DFT results

At the DFT-PBE level, a neutral Mg-on-Li antisite (site 1 of 6) in Li11Mg [P-6m2] (48-atom cell) shows an electronic density of states near the Fermi level (within about 0.4 eV) of 0.425 states/eV per atom.
According to DFT-PBEsol, ordered Hf$_{0.25}$Zr$_{0.25}$Ti$_{0.5}$GeSi [C2, No. 5] has an electronic density of states near the Fermi level (within about 0.4 eV) of 0.342 states/eV per atom and an energy of mixing ΔE$_{mix}$ (reference states: HfTiGe$_2$Si$_2$ and ZrTiGe$_2$Si$_2$, both in space group C2) of -0.036 meV per atom.
At the DFT (r2SCAN) level, a molybdenum atom occupying a hafnium lattice site (next to 2 C and 4 N) in Hf$_4$CN$_3$ [Cmmm, No. 65] (site fraction 1/16) shows an electronic density of states near the Fermi level (within about 0.4 eV) of 0.243 states/eV per atom.
At the r2SCAN+rVV10 level, a neutral silicon monovacancy (site 2 of 9) in CSi$_3$ [Pm, No. 6] (periodic cell with 24 atoms) shows an electronic density of states near the Fermi level (within about 0.4 eV) of 0.170 states/eV per atom.